Calculated properties

r²SCAN+D3(BJ) gives a neutral vacant I site (Va(I)) (2-fold site) in monoclinic AlBrI2 (Cm, No. 8) (36-atom supercell, elemental reference states) a defect formation energy of 4.1 eV.